Simulation summary

Within r2SCAN-L, BaCaSeS [P1] is found to have a BaCaS2–BaCaSe2 mixing energy (R-3m endmembers as reference) of 7.798 meV per atom.